Calculations on Fr₂Se₂S (space group Cmc2₁) with DFT-PBEsol (remark: doubtful: the cell and its end members may not have kept one structure) yield an energy of mixing from Fr2Se3 and Fr2S3 in the Cmc21 structure of 28.31 meV/atom.